First-principles data

Crystal & Method & Remark & Result \\
\hline
TaNi3 on In2AsP(001) & r²SCAN with HSE06 band edges & this method failed its lab check & electron barrier height -0.10 eV; hole barrier height 0.85 eV \\
crystalline W3Pt on amorphous Al2O3 with 4.5 O/nm² between them & r²SCAN & a learned potential made the glass & Φ_m,vac (separated metal slab) 5.369 eV; rigid work of separation 2.268 J m-2 \\